clean (100)-oriented tungsten surface, one impact of a neutral 8 eV He atom, incident along the normal, on a line that passes 1.08 Å from W at the top and 1.44 Å from W 1.5 Å below the top, slab at 0 K, depths below the host's highest atom, negative above it; r2SCAN molecular dynamics (remark: one trajectory, not a mean); r(projectile–nearest atom) at t = 23.5 fs: 1.73 Å; r(projectile–nearest atom) at t = 34.1 fs: 1.51 Å; r(projectile–nearest atom) at t = 38.4 fs: 1.82 Å; r(projectile–nearest atom) at t = 42 fs: 2.31 Å; r(projectile–nearest atom) at t = 49 fs: 3.46 Å